Calculated properties

low-density non-crystalline InGaZnO4 (mass density 4.75 g/cm³), 10 O atoms (those within 4 Å of the defect) at interstitial H (charge -1; as H on metal; nearest metals Ga at 1.6 Å, Zn at 2.1 Å, Ga at 3.2 Å, Zn at 3.4 Å and In at 3.7 Å); r2SCAN meta-GGA (remark: not checked against measurements; a learned potential made the glass; usually not the lowest form at this charge; without the cell's charged background, about 0.2 eV higher per unit of positive charge); average O 1s XPS binding-energy shift (initial-state approximation, referenced to the same atoms without the defect) -0.14 eV
Ru(0001) (clean surface), reaction Hf(OtBu)4 → C16H35HfO4* + H* (by C-H scission; Hf(OtBu)4 = tetrakis(tert-butoxo)hafnium), 1.57 nm² cell, gas at 10 Pa; transition-state theory on rev-vdW-DF2//r2SCAN+rVV10 (remark: this method missed its lab check on sticking probabilities; assumes that the H is carried off; with estimated vibrations); base-10 logarithm of the per-site net rate in s⁻¹ at 150 °C, assuming no competing reactions 4.1; base-10 logarithm of the per-site net rate in s⁻¹ at 250 °C, assuming no competing reactions 4.0; base-10 logarithm of the per-site net rate in s⁻¹ at 350 °C, assuming no competing reactions 4.0; base-10 logarithm of the per-site net rate in s⁻¹ at 450 °C, assuming no competing reactions 4.0